GaN(10-10) (clean surface), surface Ga atom (bonded to 3 N, and to C of the adsorbate; 0.1 Å above the adsorbate-free surface's top heavy atom; one of 2 alike) beside reacted AlMe3 (split into CH3Al (on Ga and N) and 2 × CH3 (on Ga)), θ = 1.01 nm⁻² by r2SCAN+rVV10 (remark: other products may be lower) -> shortest bond length Ga-N 1.96 Å, longest bond length Ga-N 2.03 Å, bond length Ga-C (to the adsorbate) 1.98 Å